r²SCAN predicts that the 193Ir Mössbauer spectrum of IrSb3 (Im-3) has an Ir Mössbauer ΔE_Q of -0.56 mm/s, a principal component of the electric field gradient at the iridium site of -3.64 ×10²¹ V/m² and a η_Q(Ir) of 0.00.

r²SCAN gives the Mössbauer hyperfine parameters of 197Au in Au₂Nb₂Ta (I4/mmm) an Au Mössbauer ΔE_Q of -0.91 mm/s, a principal component of the electric field gradient at the gold site of -8.53 ×10²¹ V/m² and a η_Q(Au) of 0.00.